r2SCAN+rVV10 run on Ru(0001) (clean surface), reaction Ru(chd)(CO)3 → C9H7O3Ru* + H* (by C-H scission; Ru(chd)(CO)3 = tricarbonyl(1,3-cyclohexadiene)ruthenium) at a full inhibitor layer of pyridine (bound by pyridine → pyridine*; 2.5 per nm²), 1.57 nm² surface unit cell (remark: the inhibitors move aside, over an unknown barrier) finished: QTAIM charge of the reacting Ru atom at the transition state = 0.03 e, QTAIM charge of the reacting C atom at the transition state = -0.02 e, QTAIM charge of the reacting H atom at the transition state = -0.18 e